First-principles data

We ran r2SCAN, from the optical spectrum on LiMgAgSn (F-43m) and found that its Drude plasma frequency is 4.37 eV.

We ran r2SCAN, from the optical spectrum on SrPd2Si2 (I4/mmm) and found that its Drude plasma frequency is 5.40 eV.

We ran r2SCAN, from the optical spectrum on Ir6GeP2 (P-3m1) and found that its Drude plasma frequency is 7.13 eV.

When Mg3PdAl5 (P-62m) is calculated with r2SCAN, from the optical spectrum, the Drude plasma frequency is 5.47 eV.

We ran r2SCAN, from the optical spectrum on Th2C (Fd-3m) and found that its Drude plasma frequency is 3.48 eV.

When B2 TiRu is calculated with r2SCAN, from the optical spectrum, the Drude plasma frequency is 4.73 eV.